Simulation summary

With PET-OMat-S (machine-learned potential), we obtain for Na2SnMoN4 (I-4) a B0 of 68 GPa.